orthorhombic FePd$_3$Cu in Cmcm, #63, (010) facet, 8.9 Å film
functional: r²SCAN+rVV10
remark: doubtful: it includes the strain energy of another functional's geometry
surface energy: 1.85 J/m2

full-Heusler HfCo$_2$Sn
functional: HSE06
remark: doubtful
spin polarisation near the Fermi level: -4.97 %

triclinic ordered Sn$_{0.25}$Si$_{0.25}$Ge$_{0.5}$ in P1, #1, neutral Si-on-Ge antisite defect (Si$_{\mathrm{Ge}}$) (site 6 of 8), 32-atom cell
functional: HSE06
computed widest gap near the Fermi level: 0.662 eV
computed gap between filled and empty levels: 0.662 eV

monoclinic Ga$_3$Al$_5$N$_7$As in Cm, #8
functional: r²SCAN
lattice constant a: 21.78 Å
lattice constant b: 3.241 Å
lattice constant c: 5.602 Å

MgYGe in I4/mmm, (001) surface, 7.6 Å film
functional: PET-OMAD-S (machine-learned potential)
surface energy: 0.85 J/m2

orthorhombic Co$_2$IrNi$_3$GeSi$_5$ in Pmm2, #25
functional: LDA
remark: doubtful: it includes the strain energy of another functional's geometry
energy of mixing from Co3Ni3GeSi5 and Ir3Ni3GeSi5 in the Pmm2 structure: 27.51 meV/atom

tetragonal Pd$_5$Ni in P4/mmm, #123, (110) facet, 3.8 Å film
functional: BEEF-vdW
net magnetic moment: 0.40 μB/atom

orthorhombic ZrRuAl in Cmcm, #63, (100) facet, 4.1 Å film
functional: PBEsol
surface energy: 2.16 J/m2

TiCu$_2$, slab cut parallel to the (10$\bar{1}$0) plane, about 7 Å thick
functional: PBEsol
work function: 4.87 eV

Sb4Te3 in R-3m, Cd substituting for Sb (3-fold site), 1 in 16
functional: PBEsol
substitution energy: 0.52 eV

keatite (SiO$_2$), B incorporated on the Si sublattice (B$_{\mathrm{Si}}$) (site 1 of 2), 1 in 12
functional: PBEsol
substitution energy: 4.12 eV

monoclinic NbWPd$_2$Si$_2$ in P2$_1$/m, #11
functional: SevenNet-0 (machine-learned potential)
shear modulus (Hill average): 37.73 GPa
Young's modulus (Hill average): 106.6 GPa
Poisson's ratio (Hill average): 0.412
longitudinal speed of sound in a polycrystal: 5.008 km/s
transverse speed of sound in a polycrystal: 1.935 km/s
elastic Debye temperature: 264.9 K

rhombohedral La$_6$Rh$_2$CoPt in R3, #146, Pd incorporated on the Rh sublattice (Pd$_{\mathrm{Rh}}$) (next to 1 Co and 6 La), 1 in 8
functional: PBEsol
density of states within about 0.4 eV of the Fermi level: 0.752 states/eV per atom

orthorhombic CdPtRh$_2$O$_6$ in Cmmm, #65, F incorporated on the O sublattice (F$_{\mathrm{O}}$) (2-fold site), 1 in 24
functional: WC
remark: doubtful: it includes the strain energy of another functional's geometry
substitution energy: -1.13 eV

hexagonal Mg$_3$Y$_3$AgCuZn in P$\bar{6}$, #174
functional: LDA
density of states within about 0.4 eV of the Fermi level: 0.836 states/eV per atom

tetragonal Hf$_2$MnPd$_9$ in P4/mmm, #123, neutral Mn-on-Hf antisite defect (Mn$_{\mathrm{Hf}}$), 24-atom cell, from the pure elements
functional: r²SCAN
formation energy: 2.36 eV

Ba2Pt5Au5 in Pmmm, Hg substituting for Au (next to 2 Au and 4 Pt), 20% Hg
functional: r²SCAN
remark: doubtful: the k-mesh, or the interpolation on it, may be too coarse
lattice constant a: 4.465 Å
lattice constant b: 5.692 Å
lattice constant c: 9.880 Å

Pd7InSb2As2 in C2/m, (100) surface, 8.1 Å film
functional: SCAN+rVV10
remark: doubtful: it includes the strain energy of another functional's geometry
surface energy: 1.20 J/m2

tetragonal MgRh$_3$In$_2$ in P4/mmm, #123, (110) facet, 9.0 Å film
functional: TM
work function: 4.47 eV

monoclinic Bi$_4$Sb$_2$Se$_4$Te$_5$ in Cm, #8
functional: TASK
computed band gap: 0.87 eV

monoclinic Y$_6$Zn$_3$Si$_2$Ge in C2/m, #12
functional: r²SCAN+D3(BJ)
density of states within about 0.4 eV of the Fermi level: 0.457 states/eV per atom
energy of mixing from Y2ZnSi and Y2ZnGe in the P4/mmm structure: 0.063 meV/atom

hexagonal LaIrZn in P$\bar{6}$m2, #187, (11$\bar{2}$0) facet, 10.8 Å film
functional: PBEsol
work function: 3.47 eV

L12 Pd3Sn in Pm-3m, Au substituting for Sn, 6.25% Au
functional: r²SCAN
computed gap between filled and empty levels: 0.000 eV

SnCoGe in F-43m, In substituting for Ge, 1 in 8
functional: HSE06
density of states within about 0.4 eV of the Fermi level: 0.405 states/eV per atom